| compound | space group | system | method | remark | result |
|---|---|---|---|---|---|
| Sc2SiTe | R-3m, No. 166 | P substituting for Si, 1 in 7 | r2SCAN | - | density of states within about 0.4 eV of the Fermi level 0.203 states/eV per atom |
| GaPd3Sn2Sr3 | Amm2, No. 38 | - | PET-OMAD-S (machine-learned potential) | - | transverse speed of sound in a polycrystal 1.930 km/s; elastic Debye temperature 226.3 K |
| AuNb3(110) slab | P4/mmm, No. 123 | 11.9 Å film | WC | - | work function 4.5 eV |
| La2Ni4P3(100) slab | I-4m2, No. 119 | 3.9 Å film | PBEsol | - | work function 3.8 eV |
| SrZnSbF | P4/nmm | neutral Zn-on-Sb antisite, 32-atom cell, from the pure elements | PBEsol | doubtful | defect formation energy 1.7 eV |
| Al2O4Sn | Ama2, No. 40 | neutral Sn vacancy defect, 42-atom cell, from the pure elements | PBEsol | - | defect formation energy 4.3 eV |
| Ag2Cu3NiSn2 | Pmm2, No. 25 | - | HISS | - | density of states within about 0.4 eV of the Fermi level 0.257 states/eV per atom |
| Sc3Se2 | Pnma, No. 62 | In substituting for Sc (site 2 of 3), 1 in 24 | MACE-MPA-0 (machine-learned potential) | - | substitution energy 1.1 eV |
| MgS5SeZn5 | Cm, No. 8 | - | r2SCAN | - | lattice constant a 16.90 Å; lattice constant b 3.874 Å; lattice constant c 7.746 Å |
| In6Ga2As5Sb3 | Cm | neutral Sb-on-As antisite (site 5 of 5), 32-atom cell | r2SCAN | - | mean outward shift of the defect site's first shell of neighbours 0.121 Å; largest shift of a host atom 0.162 Å |
| AgPt6W | P4/mmm, No. 123 | - | HSE06 | - | density of states within about 0.4 eV of the Fermi level 0.473 states/eV per atom |
| Ag3Cu(11-20) slab | P-6m2, No. 187 | 8.4 Å film | HSE06 | - | theoretical band gap 0.0 eV |
| AsBrS | P21/m, No. 11 | Si substituting for As, 1 in 8 | r2SCANh | - | theoretical gap between filled and empty levels 1.231 eV; net spin moment of the cell 1 μB; largest spin moment on one atom 0.285 μB |
| ordered Ga0.75Al0.25Te0.25Se0.75 | P3m1, No. 156 | neutral Al vacancy defect (next to 1 Ga and 3 Te), 64-atom cell | rVV10 | doubtful: the moment doesn't fit the electron count, so bands are partly filled on this k-mesh | net spin moment of the cell 0.661 μB; largest spin moment on one atom 0.122 μB |
| CuGdGe | P63/mmc, No. 194 | - | r2SCAN | - | bulk modulus 93 GPa |
| ordered Mg0.75Zn0.25O | P-43m, No. 215 | Cl substituting for O, 1 in 16 | LDA | doubtful: it includes the strain energy of another functional's geometry | substitution energy 3.7 eV |
| InRhRuTi | F-43m, No. 216 | neutral Ti-on-In antisite, 32-atom cell | r2SCAN+rVV10 | - | density of states within about 0.4 eV of the Fermi level 0.403 states/eV per atom |
| AgHfPd14 | P4/mmm, No. 123 | neutral Pd vacancy defect (site 1 of 5), 32-atom cell, from the pure elements | r2SCAN+SOC | - | defect formation energy 1.6 eV |
| FeGeU | P21/m, No. 11 | - | PBEsol+SOC | - | density of states within about 0.4 eV of the Fermi level 1.519 states/eV per atom; largest spin moment on one atom 1.163 μB; largest orbital moment on one atom, in size 1.220 μB |
| MgO3Zn2(010) slab | Cc, No. 9 | 9.6 Å film | PBEsol | - | surface energy 1.2 J/m² |
| FeGeMn2 | - | slab cut parallel to the (110) plane, about 8 Å thick | r2SCAN | - | theoretical band gap 0.0 eV |
| La3Pd | - | slab cut parallel to the (100) plane, about 7 Å thick | r2SCAN | - | work function 2.9 eV |
| Al3Ga2InP6 | P3m1, No. 156 | neutral Al-on-In antisite, 48-atom cell, from the pure elements | OFR2 | doubtful: it includes the strain energy of another functional's geometry | defect formation energy -0.9 eV |
| Cu6Zn5Al | Cmmm | (010) surface, 6.3 Å film | r2SCAN | - | work function 4.7 eV |
| Mg2Ni3Si Laves phase | - | neutral Si-on-Ni antisite, 24-atom cell | r2SCAN | - | density of states within about 0.4 eV of the Fermi level 0.427 states/eV per atom |
| Bi2Br2MgMnS4(110) slab | C2/m, No. 12 | 11.1 Å film | r2SCAN | not the ground state | net moment 0.5 μB per atom |
| Ag3Ba5 | Fmmm, No. 69 | neutral He interstitial, 32-atom cell | r2SCAN+D4 | - | density of states within about 0.4 eV of the Fermi level 0.959 states/eV per atom |
| Ge3Ir2Ti3 | P-62m, No. 189 | Si substituting for Ge, 1 in 9 | BLYP | doubtful: it includes the strain energy of another functional's geometry | substitution energy -0.2 eV |
| Ta6VFe | I4/mmm | (100) surface, 8.9 Å film | HSE06 | - | theoretical band gap 0.0 eV |
| Hf4Mn | I4/m | (110) surface, 10.9 Å film | PET-OMat-S (machine-learned potential) | - | surface energy 1.3 J/m² |
| aluminium diboride | P6/mmm, No. 191 | P substituting for B, 1 in 48 | optB86b-vdW | - | density of states within about 0.4 eV of the Fermi level 0.134 states/eV per atom |
| VCo3Ni2 | C2/m | - | SevenNet-0 (machine-learned potential) | doubtful: it relaxed to a cell whose proportions differ from the given one's by over 8% | shear modulus (Hill average) 55.79 GPa; Young's modulus (Hill average) 150.3 GPa; highest zone-centre vibration of the computed cell 282.9 cm⁻¹; energy of mixing from VNi5 and VCo5 in the C2/m structure 22.53 meV/atom; Poisson's ratio (Hill average) 0.347; longitudinal speed of sound in a polycrystal 5.194 km/s |